GeBi2Te4 [R-3m, No. 166] was studied in r²SCAN+rVV10, where its hole mass (harmonic mean over directions) equals 0.152 m_e.